Simulation summary

| Formula | Symmetry | System | Method | Remark | Result |
|---|---|---|---|---|---|
| AlBNP | Pmm2 | -2% biaxial strain in the (010) plane | GGA-PBEsol | doubtful | energy relative to the unstrained cell 4.511 meV/atom |
| kesterite-type Cu2GeTe4Zn | - | ε = +2% along [100], all other strain components zero | r²SCAN | - | energy relative to the unstrained cell 2.638 meV/atom; uniaxial stress, positive in tension 1.516 GPa |